Calculated properties

- Mg2CdO3 (space group Immm): DFT (PBEsol) volume 12.1 Å³/atom